First-principles data

SbSe2 in #12 / r2SCAN+rVV10 / calculated energy band gap 0.9 eV
TiFePd6 in P4/mmm / r2SCAN / formation energy -0.4 eV/atom
Al4V2O9 in #165 / HSE06 / net magnetization 0.0 μ_B/atom
W2Al in #136 / r2SCAN / compression modulus 251 GPa
GaIr2O6 in #136, double counting: following, bands: pbesol, kelvin: 600 / PBEsol+DMFT at 600 K / percentage of magnetic-ion-derived states at the poorer edge of the DMFT gap E_g, reported as 0 if E_g is zero or set by a wide band 0.00 %
antiperovskite Co3SnC(310) surface / r2SCAN / surface energy per unit area 1.6 J/m2
YInO3 (yttrium indium oxide) in #221 / HSE06 / calculated minimum direct energy gap 3.80 eV / volumetric mass density 6.17 g/cm^3 / E_hull (compound itself excluded from the hull) 710 meV per atom
TlAsO2 in #9 / r2SCAN / compression modulus 14 GPa
Ti3Ru(013) surface in #71 / r2SCAN / work function 3.6 eV
Fe3Al2Si4(110) surface in #63, without spin polarization / r2SCAN / surface energy per unit area 1.9 J/m2
In5P3S3 in #25 / r2SCAN+rVV10 / volumetric mass density 4.39 g/cm^3 / E_hull (compound itself excluded from the hull) 42 meV per atom / E_coh per atom 3.51 eV/atom
Hf5Si3 in #193 / r2SCAN / formation energy -0.8 eV/atom [experimental value: formation enthalpy = -133.5 kcal/mol (298 K)]
Ti3IrN in Cmcm, (130) surface / PBEsol / work function 4.2 eV
BeGaPSe(01-18) surface in #160 / r2SCAN / surface energy per unit area 0.7 J/m2
MnPO4 in Pnma / PBEsol+DMFT at 600 K / magnetic-ion contribution to the states at the poorer edge of that gap 68 %
Y3Cu9Al2 in #71 / r2SCAN / compression modulus 106 GPa